Computed values

| compound | space group | system | method | remark | result |
|---|---|---|---|---|---|
| Ni4Y7Sb3Te6 | P31m, trigonal | - | evGW0 from r2SCAN | - | Eg^dir (evGW₀) 1.18 eV |
| MoCu3AsSe3 | Cm, monoclinic | - | DFT (r2SCAN) | - | volume 21.5 Å3/atom |
| Hf7C5Bi4 | P-3m1 | - | DFT (r2SCAN) | - | volumetric mass density 11.89 g/cc; signed distance to the hull of all other phases (positive above) -29 meV per atom; cohesive energy of the solid 6.56 eV/atom; electronic density of states at the Fermi level N(EF) 0.20 per eV per atom |
| Ca14NaB5N15 | P4, tetragonal | - | DFT (r2SCAN) | - | volumetric mass density 2.78 g/cc; signed distance to the hull of all other phases (positive above) 13 meV per atom; cohesive energy of the solid 5.01 eV/atom; electronic density of states at the Fermi level N(EF) 0.12 per eV per atom |
| Ti2Si2AsTe | P4mm | (001) surface | DFT (r2SCAN) | - | surface energy per unit area 0.39 J/m² |
| KGaSiTe4 | P4/nbm | - | r2SCAN+rVV10 | - | volume 34.5 Å3/atom |
| Ir3KO6 | Cmcm, orthorhombic | - | DFT (r2SCAN) | - | E_f -0.95 eV/atom |
| SnHgCu2Se2S2(100) surface | C2, monoclinic | - | RPBE | - | Ead of H using RPBE 0.60 eV |
| Be3Zn2Te5(102) surface | P21, monoclinic | - | DFT (r2SCAN) | - | surface energy per unit area 0.34 J/m² |
| BiCuCa(0001) surface | P63/mmc, hexagonal | - | r2SCAN+rVV10 | - | surface energy per unit area 0.93 J/m² |
| dinickel germanide(30-32) surface | P-62m, hexagonal | spin polarisation off | DFT (PBEsol) | perhaps lowered by a distortion | surface energy per unit area 1.67 J/m² |
| Ag3Sr4As4 | P63/mmc, hexagonal | - | DFT (PBEsol) | - | volume 25.6 Å3/atom |
| PaSnGe | Cmcm | (021) surface | DFT (r2SCAN) | - | molecular H2 adsorption energy (DFT, r2SCAN) -0.23 eV |
| tetragonal magnesium orthotitanate(001) surface | - | - | DFT (r2SCAN) | may be polar | surface energy per unit area 1.98 J/m² |
| LiCu2Cd2In3Se8 | Pmm2 | - | r2SCAN+rVV10 | - | volumetric mass density 5.42 g/cc; signed distance to the hull of all other phases (positive above) 23 meV per atom; cohesive energy of the solid 3.32 eV/atom |
| BeMg11B18O39 | P3m1, trigonal | - | r2SCAN+U, scaled to measurement | - | photoluminescence (PL) emission energy of divalent manganese from r2SCAN with a Hubbard U correction 2.29 eV |
| cubic zirconium tungstate(210) surface | P213, cubic | - | r2SCAN+rVV10 | a learned potential puts a cut that couldn't be used 0.22 J/m² lower | χ (semilocal DFT) 4.44 eV; ionization potential (semilocal DFT) 8.60 eV |
| TcMo16Zn6NaO56 | P1, triclinic | - | DFT (r2SCAN) | - | E_f -1.96 eV/atom |
| Mg2Ge3O8 | P4332 | - | hybrid DFT (HSE06) | - | E_f -2.06 eV/atom |
| UAgRbS3 | Cmcm, orthorhombic | - | hybrid DFT (HSE06) | - | computed energy band gap 2.23 eV |
| WTa2S6(0001) surface | P63/mcm, hexagonal | - | DFT (r2SCAN) | - | surface energy per unit area 0.04 J/m² |
| RhAuSn3 | P3m1 | - | DFT (r2SCAN) | - | E_f -0.13 eV/atom |
| W3Cs8TeO16 | Pm, monoclinic | - | DFT (r2SCAN) | - | E_f -2.17 eV/atom |
| VMoO5 | Pnma | - | DFT (r2SCAN) | - | compression modulus 55 GPa |
| HgBeTe2 | P-42c | - | r2SCAN+rVV10 | - | E_f -0.28 eV/atom |
| BiPt2(21-30) surface | P63/mmc, hexagonal | - | r2SCAN+rVV10 | perhaps lowered by a distortion | surface energy per unit area 0.54 J/m² |
| Li4CdGe2Te2Se5 | Cc | - | an optimally tuned hybrid (PBE-based) | - | tuned percentage of short-range HF exchange 35.7 %; spread of the WF selected for tuning 2.86 Å² |
| HfYF7 | P21, monoclinic | - | DFT (r2SCAN) | - | volume 15.3 Å3/atom |
| delafossite CuLaO2 | - | - | DFT (r2SCAN) | - | volumetric mass density 5.38 g/cc; signed distance to the hull of all other phases (positive above) 19 meV per atom; cohesive energy of the solid 5.87 eV/atom |
| SrLa4O2N3 | R-3m | - | r2SCAN+rVV10 | - | volumetric mass density 6.66 g/cc; cohesive energy of the solid 6.13 eV/atom; electronic density of states at the Fermi level N(EF) 0.17 per eV per atom |
| Ta3Ru8Al3Sn2 | Pm-3m | (321) surface | DFT (r2SCAN) | - | surface energy per unit area 2.68 J/m² |
| Cu24Sr7LiO32 | Cm, monoclinic | - | a learned potential, on a structure that the potential relaxed and DFT didn't | - | MLIP-relaxed volume (no DFT relaxation) 12.92 Å3/atom; MLFF formation energy E_form of the MLFF-optimised structure without DFT re-optimisation -1.284 eV/atom; MLIP energy above competing phases (MLIP-relaxed structure, no DFT relaxation) 44 meV per atom |